Q: What does DFT-LDA give for the 8-formula-unit SrTiO<sub>3</sub> perovskite supercell with 4 Ca substituted for Sr (one quasi-random cell, (001) film at -3% biaxial strain, space group P42mc, pseudocubic axes a ≤ b) (remark: not checked against measurements; the perovskite cell's tilts and polarity may come from its cation order; for one orientation of the dopants; omits the quantum motion that keeps real SrTiO3 non-polar; includes local shifts around the defects)?
A: The average Ti polar off-centering along a is 0.000 angstrom, the site-averaged Ti polar displacement δ<sub>b</sub> is 0.000 angstrom and the mean Ti polar displacement ⟨u<sub>c</sub>⟩ is 0.242 angstrom.

Task: estimate the r²SCAN+rVV10 result for a ferroelectric orthorhombic (Pca2_1) Hf<sub>0.5</sub>Zr<sub>0.5</sub>O<sub>2</sub> (001) film sandwiched between short-circuited VO<sub>2</sub>-terminated SrVO<sub>3</sub>(001) electrodes (8 cation planes thick, ordered alloy, cubic perovskite SrVO3 strained to fit the film, abrupt single-domain model, polarization counted from cubic fluorite, at the interface that the polarization points toward) (remark: not checked against measurements; the electrode is strained by up to 6.8%; an electrode reconstructed).
Answer: distance between the film's outermost cation plane and the first electrode plane 1.92 angstrom, intralayer buckling of the electrode's 1st layer 0.62 angstrom, Bader charge summed over the near half of the electrode, per interface area -2.99 e/nm², average atoms-in-molecules (AIM) charge q(O) of the film's outermost oxygen -1.28 e and maximum protrusion of film oxygen beyond the film's outermost cations 0.14 angstrom

Task: estimate the ωB97M-V/SMD//B3LYP-D4 with 12 explicit outer waters result for [Cu(NCS)(H<sub>2</sub>O)<sub>5</sub>]⁺(aq) (octahedral, doublet, ligand bound by 1 N; ligand, in any protonation state: thiocyanate).
Answer: total intrinsic atomic orbital (IAO) charge on the outer waters 0.35 e

Q: What does r2SCAN meta-GGA give for an O atom (bonded to 2 In, 1 Ga and 1 Zn; 3.72 Å from the defect) at interstitial H (charge -1; as H on metal; nearest metals Ga at 1.6 Å, Ga at 2.0 Å, Ga at 2.8 Å, Zn at 3.3 Å and In at 3.4 Å) in amorphous InGaZnO4 of low density (4.75 g/cm³) (remark: not checked against measurements; a learned potential made the glass; usually not the lowest form at this charge; without the cell's charged background, about 0.2 eV higher per unit of positive charge; with the core hole its sign may differ)?
A: The initial-state O 1s core-level binding energy shift relative to the O average in the defect-free film is 0.39 eV and the initial-state oxygen 1s core-electron binding energy minus that of the same atom without the defect is -0.33 eV.

Task: estimate the DFT-LDA result for (Zn, Ta)-codoped w-GaN with Zn on 16.7% and Ta on 8.33% of cation sites (fully relaxed, single Ga<sub>36</sub>Zn<sub>8</sub>Ta<sub>4</sub>N<sub>48</sub> SQS) (remark: the same calculation in r2SCAN+rVV10 missed its lab check).
Answer: ε<sub>∞</sub>,⊥ 6.21 and ε∞ (E ∥ c) 6.45

Task: estimate the r2SCAN meta-GGA result for an O atom (bonded to 3 In and 1 Zn; 3.06 Å from the defect) at an O vacancy holding two H (charge 0; as two H on metals; the missing O was bonded to 4 In; nearest metals In at 2.1 Å, In at 2.2 Å, In at 2.3 Å, In at 2.3 Å and In at 3.4 Å) in amorphous phase of In-Ga-Zn-O with 10:1:1 cation stoichiometry (remark: such values missed their lab check; a learned potential made the glass).
Answer: C_Q(¹⁷O) 2.54 MHz and η<sub>Q</sub> 0.36

Q: What does RPBE + defect scattering theory give for substitutional F on the Ru site in RuSi (Pm$\bar{3}$m) (remark: not checked against measurements)?
A: The dρ_0/dc (c → 0) is 10.8 μΩ cm per at.%.

Q: What does collision theory for hard spheres 5 Å across give for the abstraction SiH<sub>3</sub>N(CH<sub>3</sub>)<sub>2</sub>(g) + Cl(g) → SiH<sub>3</sub>N(CH<sub>2</sub>)(CH<sub>3</sub>)(g) + HCl(g) (remark: not checked against measurements; no saddle was found, and the real rate may be far lower)?
A: The log10 of the upper-bound bimolecular rate constant in cm³/(molecule·s) at 100 °C (high-pressure limit) is -9.3, the log10 of the upper-bound bimolecular rate constant in cm³/(molecule·s) at 200 °C (high-pressure limit) is -9.3, the log10 of the upper-bound bimolecular rate constant in cm³/(molecule·s) at 300 °C (high-pressure limit) is -9.3 and the log10 of the upper-bound bimolecular rate constant in cm³/(molecule·s) at 400 °C (high-pressure limit) is -9.2.

Q: What does HSE06 hybrid DFT give for Ga<sub>2</sub>LiPt (Fm-3m, no. 225) (remark: not checked against measurements)?
A: The spin-summed Fermi surface area is 28.1 Å⁻², the Fermi velocity averaged over the Fermi surface is 13.2 ×10⁵ m/s and the Fermi-level DOS per atom is 0.202 states/(eV atom).

Q: What does PBEsol (partly with r²SCAN force constants) + T-matrix and Boltzmann transport give for a substitutional tungsten atom (W<sub>Ge</sub>) in Ge (neutral defect with 2 unpaired electrons) (remark: the same calculation in r2SCAN missed its lab check; leaves out scattering by the defect's spin or reorientation; from a small supercell, whose images affect the defect strongly; the host's gap nearly or wholly closes in this functional)?
A: The lattice contribution to the thermal conductivity at 300 K with 1 × 10¹⁷ defects per cm³ is 49.8 W/(m K), the lattice thermal conductivity at 300 K for a defect concentration of 1 × 10¹⁸ cm⁻³ is 49.0 W/(m K), the lattice thermal conductivity at 300 K for a defect concentration of 1 × 10¹⁹ cm⁻³ is 43.7 W/(m K), the phonon thermal conductivity at 300 K and a defect density of 1 × 10²⁰ cm⁻³ is 28.7 W/(m K) and the lattice thermal conductivity at 300 K for a defect concentration of 1 × 10²¹ cm⁻³ is 11.9 W/(m K).

Task: estimate the RPBE//PBE0-D3(BJ) result for the gas-phase reaction Mo((CH3)3CN)2(N(CH3)2)2 → Mo(CH3C(CH3)N)((CH3)3CN)(N(CH3)2)2 + CH3 (remark: not checked against measurements).
Answer: reaction enthalpy at 298 K 215.1 kJ mol⁻¹

Q: What does ωB97M(2)//PBE0-D3(BJ) give for the gas-phase reaction WF(OH)5 → W(OH)5 + F?
A: The bond-breaking enthalpy at 298 K is 432.9 kJ mol⁻¹.